Co3NiAl4 (P4/mmm) by HSE12s => density of states within about 0.4 eV of the Fermi energy 0.234 states/eV per atom, spin polarization near the Fermi level -15.63 %, maximum spin magnetic moment on a single atom 1.467 μ_B
MgSc2Au (P4/mmm), Ag substituting for Mg, 1 in 8 by HSE06 => density of states within about 0.4 eV of the Fermi energy 0.380 states/eV per atom
CrB-type scandium monosilicide by HISS => density of states within about 0.4 eV of the Fermi energy 0.375 states/eV per atom
RuIrNi2Al4 (R-3m), neutral Al-on-Ir antisite defect, 32-atom cell by PBEsol => density of states within about 0.4 eV of the Fermi energy 0.454 states/eV per atom